First-principles data

Formula  Symmetry  Theory  Result
double perovskite BiLuO6Sr2  -  r2SCAN  closest Bi–O contact distance 2.10 Å; closest Lu–O contact distance 2.19 Å; closest Sr–O contact distance 2.52 Å
F2I2O6S2  P212121  r2SCAN+rVV10  closest S–O contact distance 1.42 Å; closest S–F contact distance 1.56 Å; closest I–O contact distance 2.10 Å
RaCuFeCmO5  P4mm  r2SCAN+U  closest Fe–O contact distance 1.84 Å; closest Cu–O contact distance 1.97 Å; shortest Cm–O bond length 2.45 Å; closest Ra–O contact distance 2.80 Å
Ga2La2NiPd3  P3m1  r2SCAN  closest Ni–Ga contact distance 2.55 Å; closest Pd–Ga contact distance 2.60 Å; closest La–Ni contact distance 2.86 Å; closest La–Pd contact distance 2.95 Å